Simulation summary

A complex of an Y dopant on a La site and an Y dopant on a La site in hexagonal La₂O₃ (space group P3̄m1) (charge +1, spin 1/2, about Cs symmetry, nucleus: La with 7 O at 2.35 to 2.74 Å, 4.76 Å from the atom with the most spin) was studied in HSE06 (remark: the isotropic part lacks core polarization), where its principal ¹³⁹La hyperfine coupling of smallest magnitude equals 4.18 MHz, its middle eigenvalue of the ¹³⁹La hyperfine interaction tensor (ordered by absolute value) equals 4.20 MHz and its largest-magnitude principal value of the ¹³⁹La hyperfine tensor equals 18.0 MHz.